{"formula": "α-quartz SiO2(0001) with 9.7 geminal silanols per nm²", "case": "ordered monolayer of the aminosilane C14H16F17NSi (O-H* + R-SiMe2(NMe2) → O-SiMe2R* + HNMe2, R = 1H,1H,2H,2H-perfluorodecyl), 2.44 molecules per nm², 2 per cell", "xc": "r²SCAN+rVV10 on rev-vdW-DF2 geometries", "remark": "this kind of calculation missed its lab check; such changes were mostly too negative", "change in work function on coating (the step in the vacuum level, with no band bending) [eV]": -0.14}
{"formula": "c-indium(III) oxide", "case": "hydrogen–fluorine complex (Hᵢ–Fᵢ), charge 0, C1 symmetry", "xc": "HSE06 at r²SCAN's lattice", "bond length H-O (at the defect) [Å]": 0.975, "distance H···O (to the nearest acceptor that the defect's H faces) [Å]": 1.913, "mean distance from F to 2 In neighbours (for the defect's F) [Å]": 2.144}
{"formula": "Mo (110), bare", "case": "TaCl5 adsorbed on a full inhibitor layer of butanethiol (bound by BuSH → C4H9S* + ½ H2; 5.9 per nm²), less one molecule per cell,, 1.54 nm² cell, gas at 10 Pa", "xc": "transition-state theory on r²SCAN+rVV10", "remark": "not checked against measurements; the adsorbed precursor is ionized, so this holds only at about one per cell; with estimated vibrations", "log10 of the equilibrium fractional coverage by the intact molecule, ignoring reactions (400 °C)": -8.0}
{"formula": "fourth transition state in the aqueous cleavage of the Si-O bond of SiF3-OSi(CH3)3 (a cluster model of a silylated oxide or low-k film) by acid hydrolysis with H3O⁺", "case": "3 further explicit waters, etchant at 1 mol/L, associative path; at this point: Si-O breaks", "xc": "ωB97M-V/SMD//B3LYP-D4", "remark": "the vibrations don't confirm a saddle", "Si-O Wiberg bond order (bond to the leaving group)": 0.15, "intrinsic atomic orbital charge on the central Si [e]": 2.09, "intrinsic atomic orbital charge on the leaving O [e]": -0.84}
{"formula": "clean TiN(100)", "case": "MoCl5 adsorbed on a full inhibitor layer of aniline (bound by aniline → C6H6N* + ½ H2; 4.5 per nm²), less one molecule per cell,, 1.78 nm² cell", "xc": "rev-vdW-DF2//r²SCAN+rVV10", "remark": "not checked against measurements; the adsorbed precursor is ionized, so this holds only at about one per cell", "molecular adsorption energy (negative if bound) [eV]": -1.14}
{"formula": "wurtzite beryllia", "case": "vanadium-for-beryllium substitution, with the pure elements as reservoirs", "xc": "HSE", "remark": "a hybrid suits this metal reservoir poorly; not checked against measurements", "formation energy with Fermi level at valence band top (charge -1) [eV]": 11.28, "formation energy with Fermi level at valence band top (charge -2) [eV]": 20.16, "formation energy with Fermi level at valence band top (charge -3) [eV]": 29.31}
{"formula": "two adjacent Se vacancies across the layer in suspended single-layer 1T-PtSe₂", "xc": "dielectric-dependent range-separated hybrid r²SCAN", "remark": "such values missed their lab check", "transition level above valence band (+1/0) [eV]": 0.72, "transition level below conduction band (+1/0) [eV]": 1.75, "transition level relative to the vacuum level (+1/0) [eV]": -5.72, "transition level above valence band (0/-1) [eV]": 1.66, "transition level below conduction band (0/-1) [eV]": 0.81, "transition level relative to the vacuum level (0/-1) [eV]": -4.78}
{"formula": "perovskite SrTiO3 with 4 Y for Sr and 4 Al for Ti in 8 formula units", "case": "one quasi-random cell, stress-free, space group P1, pseudocubic axes a ≤ b ≤ c", "xc": "GGA-PBEsol", "remark": "not checked against measurements; the cell is polar, so this may be a frozen ferroelectric's response; omits the quantum motion that keeps real SrTiO3 non-polar; includes local shifts around the defects", "ionic polarization from formal charges [μC/cm²]": 1.9}
{"formula": "F occupying one O site in a stack of orthorhombic-phase Hf₀.₅Zr₀.₅O₂ between (111)-oriented TiN electrodes", "case": "1.4 Å from the electrode's outer plane at interface 2, at a site bonded to 2 Hf + 3 Ti, 6.3×10¹³ per cm²", "xc": "r²SCAN", "remark": "one site in one model; the defect moves or rebonds away from this site", "number of Bader electrons that the electrode gains from the defect": 0.32, "length of the F atom's shortest bond, to Ti [Å]": 2.16, "Bader charge of the F atom [e]": -0.86}
{"formula": "gas-phase reaction WOF4(OH2) → WOF4 + H2O", "xc": "ωB97M(2)//PBE0-D3(BJ)", "remark": "this method missed its lab check", "bond dissociation enthalpy at 298 K [kJ/mol]": 73.4}
{"formula": "clean In₀.₂₅Ga₀.₇₅N(101̄0) surface", "case": "reaction NH3(g) → NH2* + H* (dissociative adsorption; NH2 goes to the Ga atom and H to the N atom) at two bonded surface atoms (bare Ga and bare N), 1.39 nm² cell", "xc": "transition-state theory on HSE06-D3(BJ)//r²SCAN+rVV10", "remark": "r2SCAN+rVV10 missed its lab check on barriers; one random arrangement of the alloy", "log10 of the rate constant of crossing the barrier in s⁻¹ (from the adsorbed state, 700 °C)": 9.4, "log10 of the rate constant of crossing the barrier in s⁻¹ (from the adsorbed state, 900 °C)": 10.1, "log10 of the rate constant of crossing the barrier in s⁻¹ (from the adsorbed state, 1100 °C)": 10.6}
{"formula": "H-covered (0001̄) surface of AlN", "case": "reaction Ga(C2H5)3(g) + H* → Ga(C2H5)2* + C2H6(g) (exchange with a surface group; the molecule's C atom bonds to the surface group's H atom, and the rest of the molecule stays on the surface) at a surface N atom, H on three top atoms in four, 1.00 nm² cell", "xc": "transition-state theory on r²SCAN+rVV10", "remark": "not checked against measurements", "log10 of the rate constant of crossing the barrier in s⁻¹ (from the adsorbed state, 1100 °C)": 9.0, "log10 of the rate constant of crossing the barrier in s⁻¹ (from the adsorbed state, 1350 °C)": 9.7, "log10 of the rate constant of crossing the barrier in s⁻¹ (from the adsorbed state, 1600 °C)": 10.2}
{"formula": "single gas-phase pair of neutral Ne atoms", "case": "lowest electronic state found, spin-unrestricted", "xc": "scalar-relativistic LDA", "remark": "unlike r2SCAN's", "net number of unpaired spins (0.35 Å apart)": 0.00, "net number of unpaired spins (0.4 Å apart)": 0.00, "net number of unpaired spins (1 Å apart)": 0.00}
{"formula": "WO2F adsorbed on W(110)", "xc": "RPBE//rev-vdW-DF2", "remark": "the same calculation in rev-vdW-DF2 missed its lab check", "adsorption energy (negative if bound) [eV]": -3.90, "formation energy (against W(s), HF(g), H2O(g) and H2(g)) [eV]": -2.57}
{"formula": "InAs (F-43m) with Be on 3.7% of the In sites (6.6×10²⁰ cm⁻³)", "case": "periodic array of neutral dopants, at the undoped r2SCAN+rVV10 lattice, no spin-orbit coupling", "xc": "r²SCAN", "remark": "not checked against measurements", "Fermi level below the valence band edge [eV]": 0.191, "Fermi level below the conduction band edge [eV]": 0.368}
{"formula": "am-InGaZnO₄ with a surface OH concentration of 6.9 per nm²", "case": "surface O atom (bonded to Ga, and to Si of the adsorbate; 0.3 Å below the adsorbate-free surface's top heavy atom; one of 2 alike) beside the adsorbed product of the step O-H* + O-SiH3* → (O)2SiH2* + H2 (earlier: SiH3(NiPr2) binds at O-H and loses NiPr2 as HNiPr2), coverage 0.86 per nm²", "xc": "r²SCAN ΔSCF on r²SCAN+rVV10 geometries", "remark": "its lab check passed, but had no case like this; one small patch, and a learned potential made the glass; the surface is metastable, as it has a lower form; the product may have lower forms", "core-level O 1s binding energy (from the vacuum level of the adsorbate-free surface, calibrated to one measured line) [eV]": 535.71, "core-level O 1s binding-energy shift (relative to the substrate's own line) [eV]": 1.16, "initial-state part of the O 1s shift (relative to the substrate's own line) [eV]": 0.02, "final-state (screening) part of the O 1s shift (relative to the substrate's own line) [eV]": 1.14}
{"formula": "short-circuited Mo(110)/Pca2_1-Hf₀.₅Zr₀.₅O₂(001)/Mo(110) heterostructure", "case": "8 cation planes thick, ordered alloy, at -2% biaxial strain, bcc Mo strained to fit the film, abrupt single-domain model, polarization counted from cubic fluorite, planes counted from the interface that the polarization points away from", "xc": "r²SCAN+rVV10", "remark": "not checked against measurements", "density of states at the Fermi level in cation plane 1 [per eV per cation]": 0.085, "density of states at the Fermi level in cation plane 2 [per eV per cation]": 0.0046, "density of states at the Fermi level in cation plane 3 [per eV per cation]": 0.00023, "density of states at the Fermi level in cation plane 4 [per eV per cation]": 1.7e-05, "density of states at the Fermi level in cation plane 5 [per eV per cation]": 4e-05, "density of states at the Fermi level in cation plane 6 [per eV per cation]": 0.00056}
{"formula": "the reaction Ti(CH3NCH2)(N(CH3)2)3* → Ti(N(CH3)2)3* + CH3NCH2* on Si-terminated C49-TiSi2(021) (axes a < c < b)", "xc": "RPBE//rev-vdW-DF2", "remark": "this method puts whole depositions too far uphill", "reaction energy (each species adsorbed separately) [eV]": -0.25}
{"formula": "gaseous Ru(CO)", "case": "name: carbonylruthenium", "xc": "binary-encounter-Bethe (BEB) theory on Hartree-Fock orbitals with an ωB97M-V threshold", "remark": "not checked against measurements; Hartree-Fock's electronic state may differ from DFT's", "total electron-impact ionization cross section at 8 eV [Å²]": 0.0301, "total electron-impact ionization cross section at 10 eV [Å²]": 0.507, "total electron-impact ionization cross section at 12 eV [Å²]": 1.36, "total electron-impact ionization cross section at 15 eV [Å²]": 2.54, "total electron-impact ionization cross section at 20 eV [Å²]": 4.37, "total electron-impact ionization cross section at 30 eV [Å²]": 6.89}
{"formula": "WCl₅/Co(0001), clean surface", "case": "coverage 1.19 per nm², intact", "xc": "r²SCAN+rVV10", "remark": "this method missed its lab check", "adsorption energy (negative if bound) [eV]": -4.20}
{"formula": "gas-phase dissociation MePO3H2 → CH2P(O)(OH)2 + H", "case": "parent molecule: methylphosphonic acid", "xc": "r²SCAN-D4//ωB97X-D3(BJ)", "remark": "not checked against measurements", "bond dissociation energy at 0 K [eV]": 4.20}
{"formula": "fluorosilicate glass (SiOF) with 7% F (modelled as Si36F8O68)", "case": "reaction Si-O + HCl → Si-Cl + H-O of one molecule with one Si-O bond, at one 1.62 Å bond picked for a low transition state, with the attacked Si bonded to 4 O, and the leaving O to 2 Si at an angle of 131° to the bond", "xc": "r²SCAN+rVV10", "remark": "the glass is a bond-switching model; rough, as the saddle's unstable mode wasn't resolved; leaves out any barrier to the bond's final parting; a higher saddle may lie on the way", "zero-point correction to the transition-state energy (relative to the free gas and the empty glass) [eV]": 0.08}
{"formula": "electron-impact cracking of WCl₅(OH) gas to WCl₅⁺ + OH + 2e⁻", "xc": "B2GP-PLYP-D3(BJ)//ωB97X-D3(BJ)", "remark": "not checked against measurements", "thermochemical threshold energy at 0 K [eV]": 11.43}
{"formula": "diamond cubic Si", "sg": "Fd-3m", "case": "C on Si's site next to interstitial O, charge 0, Cs symmetry, local vibrational mode: the 5th highest of 5", "xc": "r²SCAN", "share of the mode's kinetic energy (on the defect's C)": 0.76, "share of the mode's kinetic energy (on a Si 2.03 Å from the defect's C, the higher in share of 2 such)": 0.06, "share of the mode's kinetic energy (on a Si 2.03 Å from the defect's C, the lower in share of 2 such)": 0.06, "share of the mode's kinetic energy (on a Si 1.61 Å from the defect's O)": 0.04, "share of the mode's kinetic energy (on a Si 1.97 Å from the defect's C)": 0.03, "angle of the motion from a ⟨110⟩ direction (for the defect's C) [degrees]": 0}
{"formula": "amorphous SiO₂ with one OH group per six Si atoms (Si₃₆O₇₅H₆ model)", "case": "one HCl molecule, at one cell's bottleneck, centred 2.42 Å from the nearest atom of the undisturbed glass, closest contact H to O 2.29 Å", "xc": "rev-vdW-DF2 on r²SCAN+rVV10 geometries", "remark": "not checked against measurements; the glass is a bond-switching model; a lower path may be missing", "barrier to permeation (highest point of the easiest path through the glass, relative to the free gas) [eV]": 0.44, "barrier to diffusion (highest point of the easiest path through the glass, relative to the lowest site) [eV]": 0.98}
{"formula": "β-Si₃N₄(0001) with 6.0 NH₂/nm² and 6.0 NH/nm²", "case": "band of the symmetric N-H stretch of weakly hydrogen-bonded NH2 bonded to Si (the lower in wavenumber of 2 such; 2 modes per cell) at the reacting site after the step N-H* + MoCl5 → N-MoCl4* + HCl, 1.5 nm² cell", "xc": "GGA-PBEsol", "remark": "the product may have lower forms", "mean length of the stretching bonds [Å]": 1.028}
{"formula": "reaction Zn(hfac)* → Zn* + hfac* on Rh(111)", "case": "hfac: hexafluoroacetylacetonate", "xc": "optB88-vdW//rev-vdW-DF2", "remark": "this method puts whole depositions too far uphill", "reaction energy (each species adsorbed separately) [eV]": 0.08}
{"formula": "BN (boron nitride)", "sg": "F4̄3m, No. 216", "case": "vacancy–carbon complex (V_N–C_B), in its lowest form at each charge", "xc": "HSE", "remark": "not checked against measurements", "change in formation energy at a hydrostatic volume change of -1.5% (charge +1, Fermi level at the valence band top) [meV]": -66, "change in formation energy at a hydrostatic volume change of +1.5% (charge +1, Fermi level at the valence band top) [meV]": 55, "change in formation energy at -2% biaxial strain in the (001) plane in the most favourable orientation (charge +1, Fermi level at the valence band top) [meV]": -87, "change in formation energy at +2% biaxial strain in the (001) plane in the most favourable orientation (charge +1, Fermi level at the valence band top) [meV]": 255, "change in formation energy at -1% strain under uniaxial stress along [110] in the most favourable orientation (charge +1, Fermi level at the valence band top) [meV]": -48, "change in formation energy at +1% strain under uniaxial stress along [110] in the most favourable orientation (charge +1, Fermi level at the valence band top) [meV]": 14}
{"formula": "an O vacancy with added 2 F near the interface of amorphous Al2O3 on amorphous InGaZnO4", "case": "0.7 Å into the amorphous InGaZnO4 from interface 2", "xc": "r²SCAN", "remark": "one site in one model; a lower structure may be missing; not checked against measurements", "passivation reaction energy (negative if exothermic) exchanging atoms with F2 molecules (Fermi level at mid-gap of amorphous InGaZnO4) [eV]": -6.73, "passivation reaction energy (negative if exothermic) from 2 HF, releasing H2 (Fermi level at mid-gap of amorphous InGaZnO4) [eV]": -1.10}
{"formula": "gaseous Ru(allyl)(CO)3", "case": "name: (allyl)tricarbonylruthenium", "xc": "B2GP-PLYP-D3(BJ)//ωB97X-D3(BJ)", "remark": "not checked against measurements", "vertical ionization energy [eV]": 7.49, "adiabatic ionization energy [eV]": 6.86, "vertical electron affinity [eV]": 1.87, "adiabatic electron affinity [eV]": 2.35, "anion vertical detachment energy [eV]": 2.97}
{"formula": "HfOs₂ Laves phase", "case": "r2SCAN structure", "xc": "HSE06 + Boltzmann transport with a constant mean free path", "remark": "the same calculation in r2SCAN missed its lab check", "apparent carrier density from the size of the mean Hall coefficient at 295 K [×10²² cm⁻³]": 7.01, "Hall mobility at 295 K per nm of mean free path [cm²/(V s)]": 0.541}
{"formula": "gaseous RuCp(CO)2", "case": "name: dicarbonyl(cyclopentadienyl)ruthenium", "xc": "ωB97M-V without VV10//ωB97X-D3(BJ)", "dipole moment [D]": 2.90}